Calculated properties

Q: What does CHGNet 0.3.0 (machine-learned potential) give for Ta4NbN5 [Amm2] (-1% biaxial strain in the (001) plane)?
A: The energy relative to the unstrained cell is 2.448 meV/atom and the mean in-plane stress, positive in tension is -4.242 GPa.

Task: estimate the HSE06@PBE result for ordered Mg0.5Cd0.5S [R-3m] (-1.6% axial strain in the [11-20] direction).
Answer: computed smallest direct gap 2.551 eV

Q: What does PBEsol+D3(BJ) give for Al3AsBi2 [P3m1] (at the lattice parameters of Al3AsSb2)?
A: The computed band gap is 0.00 eV.

Q: What does HSE06 give for BiSbSe3 [C2/m] (remark: doubtful: the step to a band edge, which was taken from another method's bands, may not hold here)?
A: The computed band gap is 0.46 eV.

Q: What does PBEsol give for ordered Mg0.25Zn0.75O [P3m1] ((0001) in-plane biaxial strain of +1%) (remark: doubtful)?
A: The mean electronic relative permittivity is 4.509.

Q: What does rigid-ion Morse (force field) give for ordered Sn0.5Si0.25Ge0.25O2 [Pmmm] (+1% axial strain in the [100] direction)?
A: The energy relative to the unstrained cell is 1.165 meV/atom and the uniaxial stress, positive in tension is 3.565 GPa.

Q: What does SevenNet-l3i5 (machine-learned potential) give for GeSi11 [P3m1] (at the lattice parameters of SnSi11)?
A: The bulk modulus is 74 GPa.

Task: estimate the optB86b-vdW result for ZrHf2SSe5 [P3m1] (+0.5% axial strain in the [0001] direction).
Answer: computed band gap 0.33 eV

Task: estimate the PET-MAD-S 1.6 (machine-learned potential) result for TiZn [Pm-3m] (under 9 GPa) (remark: without LO-TO splitting).
Answer: top optical phonon 255 cm-1

Task: estimate the PBE result for PtNbS2Se2 [P3m1] (remark: doubtful: it includes the strain energy of another functional's geometry).
Answer: energy of formation -0.43 eV/atom

Task: estimate the PBE result for SnC7 [P-43m].
Answer: density 5.167 g/cm³, mean distance to the nearest neighbour 1.718 Å, lattice constant a 4.024 Å and mean distance from the Sn site to its 4 nearest neighbours 1.952 Å

Q: What does PBEsol give for TaC [P63mc]?
A: The density of states within about 0.2 eV of the Fermi level is 0.355 states/eV per atom.